Simulation summary

compound & space group & case & functional & formation energy from the elements [eV/atom] \\
\hline
InGaN2 & I-42d & - & DFT-r2SCAN & -0.34 \\
Nb₀.₅Ta₀.₅Al₃ & I4/mmm & random alloy & DFT-r2SCAN & -0.43 \\